Simulation summary

crystal; space group; case; functional; remark; result
Zn4SeS3; P-43m; C on Zn's site, an ordered alloy, in the growth that favours it most, with chemical potentials relative to the elements of 0 eV for C and -1.7 eV for Zn; r2SCAN with HSE06 band edges; "an unsure finite-size correction; not checked against measurements"; charge-state -3 formation energy (EF at the VB maximum) 12.30 eV
InGaZnO4 (amorphous); -; "Ga atom (bonded to 4 O; 3.64 Å from the defect) at interstitial H (charge -1; as a hydroxyl; nearest metals Ga at 2.6 Å, Ga at 2.7 Å, In at 2.9 Å, Ga at 3.0 Å and Ga at 3.4 Å)"; HSE06 on r2SCAN geometries; "such values missed their lab check; a learned potential made the glass; metals trap two of the electrons, and in HSE06 such forms are almost never as stable as charge +1; includes a lasting rearrangement of the glass"; C_Q(⁷¹Ga) 18.5 MHz
w-AlN; -; C(N)–O(N) complex, charge -1, spin 1/2, about Cs symmetry, nucleus: O with 4 Al at 1.84 to 2.03 Å, part of the defect, 2.02 Å from the atom with the most spin; HSE06; this charge is never the stable one; p contribution to the site's PAW-sphere spin magnetisation 0.047 electrons
zinc-blende phase of Al0.67Sc0.33N in which zinc substitutes for 2.08% of the cations and oxygen for 2.08% of the anions; -; zero pressure, one Al31Sc16ZnN47O SQS; r2SCAN; not checked against measurements; energy above the wurtzite phase 102.2 meV per formula unit
NH2-, OH- and NH-terminated amorphous Si2N2O (1.7, 3.4 and 3.4 per nm², respectively); -; "C atom (in CO; bonded to O, and to N and Si of the surface) of reacted CO (turned into CH2NO (with NH2 from the slab, on Si)), 0.85 nm⁻² coverage"; r2SCAN ΔSCF on r2SCAN+rVV10 geometries; "its lab check passed, but had no case like this; one small patch, and a learned potential made the glass; the surface is metastable, as it has a lower form; other products may be lower; less sure, as electrons probably drifted into a level that the hole pulls down"; C 1s core ionization energy (relative to the vacuum level of the surface with no adsorbate, calibrated using one experimental peak) 292.31 eV
diffusion of the interstitial H along the Σ5 (001) twist grain boundary in diamond-cubic Si; -; charge -1; DD-PBE0; "not checked against measurements; no finite-size charge correction; a filled level lies in the conduction band, so the defect's own charge may not be the cell's"; "migration activation energy Ea,m parallel to [-130] 1.20 eV; minimum migration barrier over directions, relative to the bulk value 0.33 eV"
cubic Sc2O3; Ia-3; Ce on Sc's site, on the 8a site with 6 O neighbours at a mean 2.12 Å; r2SCAN with HSE06 band edges; not checked against measurements; "most positive thermodynamically stable charge state 1 e; minimum stable charge q_min 0.00 e"
reaction Ru(CH3)Cp(CO)2* + H* → RuCp(CO)2* + CH4* on Ru(0001) precovered with 10.1 H per nm²; -; supercell area of 1.59 nm²; RPBE//rev-vdW-DF2; the search may have missed a lower arrangement of the layer; activation barrier with respect to the separately adsorbed reactants 1.01 eV